Within r²SCAN, an O atom (bonded to 2 In, 1 Ga and 1 Zn; 2.86 Å from the defect) at an O vacancy holding one H (charge +1; as H on metal; the missing O was bonded to 2 In and 2 Zn; nearest metals Zn at 1.7 Å, In at 2.3 Å, Zn at 2.4 Å, In at 2.8 Å and Zn at 4.3 Å) in underdense amorphous InGaZnO₄ of density 5.24 g/cm³ (remark: not checked against measurements; a learned potential made the glass; includes a lasting rearrangement of the glass; without the cell's charged background, about 0.2 eV higher per unit of positive charge; with the core hole its sign may differ) is found to have an O 1s XPS binding energy shift (initial-state approximation) referenced to the mean of all O sites in the defect-free film of 0.84 eV and an O 1s binding energy shift in the initial-state approximation, relative to the same atom without the defect of -0.31 eV.